Calculated properties

We ran HSE06 on r2SCAN geometries on an O atom (bonded to 2 In and 1 Ga at 1.86 to 2.14 Å) in low-density amorphous InGaZnO4 (4.75 g/cm³) (defect-free, quenched sample 1) (remark: such values missed their lab check; a learned potential made the glass) and found that its ¹⁷O quadrupolar coupling constant C_Q is 5.29 MHz.